First-principles data

compound & space group & system & theory & remark & result & measured \\
\hline
Ni$_{2}$GeSi & Pmn2$_{1}$ & +3% biaxial strain in the (001) plane & PBE & - & distance from germanium to the furthest atom in its first coordination sphere 2.875 Å; lattice strain Δd/d$_{0}$ of the (001) planes -3.342 % & - \\
K$_{2}$Hg$_{2}$BiSb & P$\bar{6}$m2 & - & PBEsol & - & calculated E$_{gap}$ 0.00 eV & - \\
SbTaS$_{4}$ & P3m1 & - & LDA & doubtful: it includes the strain energy of another functional's geometry & formation enthalpy -0.66 eV atom⁻¹ & - \\
CsKY$_{2}$Cd$_{2}$N$_{4}$ & I$\bar{4}$2m & -1.6% biaxial strain in the (001) plane & r2SCAN+rVV10 & - & calculated E$_{gap}$ 0.55 eV & - \\
Mn$_{2}$P & P$\bar{6}$2m & - & PBEsol & - & D(E) averaged from about 0.2 eV below to about 0.2 eV above E$_{F}$ 0.901 states/eV per atom; spin polarisation near the Fermi level 52.52 %; maximum local spin moment 2.633 Bohr magnetons & ordered moment = 0.02 μB (hexagonal, for Mn, 4.2 K, Mn I site) \\
CoPd & P3m1 & - & PBE & - & length of lattice vector a 2.691 Å; c-axis length 12.81 Å; D$_{calc}$ 10.26 g/cm³; average nearest-neighbor distance 2.560 Å; distance from cobalt to the closest atom in its first coordination shell 2.427 Å; distance from cobalt to the furthest atom in its first coordination sphere 2.691 Å & - \\
Pb$_{3}$HfNb$_{2}$O$_{9}$ & Cmmm & -1% biaxial strain in the (100) plane & PBE & - & D(E) averaged from about 0.4 eV below to about 0.4 eV above E$_{F}$ 0.287 states/eV per atom & - \\
Sr2HfTiO6 & Amm2 & -2% biaxial strain in the (001) plane & PBE & doubtful & effective mass of electrons 1.76 mₑ & - \\
cubic VC & - & at 5 GPa & PBEsol & - & D(E) averaged from about 0.2 eV below to about 0.2 eV above E$_{F}$ 0.529 states/eV per atom; Fermi velocity averaged over the Fermi surface 4.897 10⁵ m/s & - \\
SnPtSe4 & - & sheet & RPBE & - & calculated E$_{gap}$ 0.86 eV & - \\
FeCoPt$_{2}$B$_{4}$ & Pm & +1.6% biaxial strain in the (100) plane, other dimensions held & PBE & doubtful: the average over energy may be far from the value at the Fermi level itself, and can even change the other way & D(E) averaged from about 0.2 eV below to about 0.2 eV above E$_{F}$ 0.251 states/eV per atom & - \\
Ag2PbO2 & C2/c & -4.5% biaxial strain in the (001) plane & CHGNet 0.3.0 (machine-learned potential) & - & energy relative to the unstrained structure 5.843 meV/atom; average in-plane stress (tensile positive) -1.174 GPa & - \\
Ti4C3N & R-3m & -2% biaxial strain in the (0001) plane & CHGNet 0.3.0 (machine-learned potential) & - & energy relative to the unstrained structure 9.744 meV/atom; average in-plane stress (tensile positive) -8.167 GPa & - \\
Cs$_{2}$Sn$_{2}$PtS$_{4}$ & Fmmm & - & SCAN & - & calculated E$_{gap}$ 0.00 eV & - \\
LaLuGa$_{2}$O$_{6}$ & P4/mmm & - & PBE & - & formation enthalpy -2.47 eV atom⁻¹ & - \\
CdI2-type MgI2 & P-3m1 & +1.6% biaxial strain in the (0001) plane, other dimensions held & GW (G0W0 from PBE) & - & calculated minimum direct band gap 5.242 eV & - \\
cubic Laves phase CaAl$_{2}$ & - & - & LDA & doubtful: it includes the strain energy of another functional's geometry & ΔE (vs. P6/mmm phase) -86.99 meV/atom & - \\
CoCuAl$_{5}$ & Cm & -0.5% biaxial strain in the (010) plane & EAM (force field) & - & volume 15.1 A^3/atom & - \\
GeC$_{4}$Si$_{3}$ & P3m1 & - & rSCAN & - & calculated minimum direct band gap 3.015 eV & - \\
rock-salt KCl & Fm$\bar{3}$m & - & r2SCAN+D4 & - & calculated E$_{gap}$ 5.87 eV & band gap = 8.7 eV \\
PdCd$_{3}$ & Pm$\bar{3}$m & on the lattice of PdAu3 & MACE-MPA-0 (machine-learned potential) & - & isotropic shear modulus μ (Hill approximation) 36.40 GPa; Young's modulus (Voigt–Reuss–Hill average) 99.92 GPa; elastic tensor component C$_{11}$ 155.6 GPa; elastic tensor component C$_{12}$ 118.1 GPa; elastic tensor component C$_{44}$ 56.64 GPa; ν (Hill average) 0.372 & - \\
CdGeBr$_{6}$ & R3 & - & PBE+D3(BJ) & without LO-TO splitting & maximum zone-center phonon frequency (no LO-TO splitting) 221 cm-1 & - \\
GeSi$_{5}$C$_{2}$ & Pmm2 & +0.5% biaxial strain in the (001) plane & PBE & - & D(E) averaged from about 0.2 eV below to about 0.2 eV above E$_{F}$ 0.072 states/eV per atom; energy relative to the unstrained structure 0.402 meV/atom; average in-plane stress (tensile positive) 1.070 GPa & - \\
CaZn$_{4}$Cu & Cmmm & +1.5% biaxial strain in the (001) plane & PBEsol & - & volume 16.7 A^3/atom & - \\